When a Wulff-shaped particle of α-PbO2-type (Pbcn) TiO2 (with water at a chemical potential of -1.0 eV from a free molecule's energy at 0 K, from bulk and surface energies alone) is calculated with r²SCAN on r²SCAN+rVV10 geometries (remark: the same calculation in r2SCAN+rVV10 missed its lab check; probably wrong, as the bulk phases come out in the wrong order), the equivalent sphere diameter above which it is more stable than the rutile (P42/mnm) phase (at that phase's density) is 12 nm.